ZnBe2MgS4 (#111) ((001) in-plane biaxial strain of +2%) was studied in GW (G₀W₀@HSE06), where its theoretical lowest direct bandgap equals 4.956 eV.

Within DFT (PBEsol), GaBP2 (#115) (+0.5% uniaxial strain parallel to [001]) is found to have a theoretical lowest direct bandgap of 0.640 eV.

BiNaSe2 (#166) was studied in WC, where its theoretical lowest direct bandgap equals 1.229 eV.

Within DD-r²SCANH, Cd5SSe3Te (#160) is found to have a theoretical lowest direct bandgap of 1.131 eV.

Within GW (G₀W₀@r²SCAN), PbCd2Te3 (Pmn21) is found to have a theoretical lowest direct bandgap of 1.897 eV.

Within HISS, PbGeP2 (I-42d) is found to have a theoretical lowest direct bandgap of 0.595 eV.

Within rev-vdW-DF2, Sr2SCl2 (#164) is found to have a theoretical lowest direct bandgap of 3.961 eV.

Within HSE06+D3(BJ), SnNaP (#186) is found to have a theoretical lowest direct bandgap of 1.854 eV.